{"formula": "Bi3InO16Ta4", "sg": "P2, monoclinic", "xc": "r2SCAN+rVV10", "magnetic moment per atom [μB/atom]": 0.00}
{"formula": "AgPd3Zr8", "sg": "P4/mmm, tetragonal", "xc": "r2SCAN", "magnetic moment per atom [μB/atom]": 0.00}
{"formula": "Ba2O6SrTe", "sg": "C2/m, monoclinic", "xc": "HSE06", "magnetic moment per atom [μB/atom]": 0.00}
{"formula": "Cd2MgNi2Tb2", "sg": "Cmmm, orthorhombic", "xc": "r2SCAN", "remark": "4f moments left out", "magnetic moment per atom [μB/atom]": 0.00}
{"formula": "BGeTa4", "sg": "P4/nbm, tetragonal", "xc": "r2SCAN", "magnetic moment per atom [μB/atom]": 0.00}
{"formula": "Br3InSn", "sg": "R3c, rhombohedral", "xc": "r2SCAN+rVV10", "magnetic moment per atom [μB/atom]": 0.00}
{"formula": "Ca8O38SbTa11", "sg": "P2, monoclinic", "xc": "r2SCANh", "magnetic moment per atom [μB/atom]": 0.00}
{"formula": "La3Zn11", "sg": "Immm", "xc": "rev-vdW-DF2", "magnetic moment per atom [μB/atom]": 0.00}
{"formula": "CeHf3O8", "sg": "P-1, triclinic", "xc": "HSE06", "magnetic moment per atom [μB/atom]": 0.00}
{"formula": "Sn2AsTe4", "sg": "C2/m", "xc": "r2SCAN+rVV10", "magnetic moment per atom [μB/atom]": 0.00}
{"formula": "GeIrNa", "sg": "Pnma, orthorhombic", "xc": "r2SCAN", "magnetic moment per atom [μB/atom]": 0.00}
{"formula": "PbNb2O6", "sg": "C2/c", "xc": "HSE06", "magnetic moment per atom [μB/atom]": 0.00}
{"formula": "La3CrSi6O18", "sg": "P312", "xc": "r2SCAN", "remark": "the magnetic order is undecided", "magnetic moment per atom [μB/atom]": 0.11}
{"formula": "HfK4O4", "sg": "P-1, triclinic", "xc": "r2SCAN", "magnetic moment per atom [μB/atom]": 0.00}
{"formula": "InNi4Tm", "sg": "F-43m, cubic", "xc": "r2SCAN", "remark": "4f moments left out", "magnetic moment per atom [μB/atom]": 0.00}
{"formula": "Ga3N20O56W", "sg": "P1, triclinic", "xc": "r2SCAN+rVV10", "remark": "the magnetic order is undecided", "magnetic moment per atom [μB/atom]": 0.01}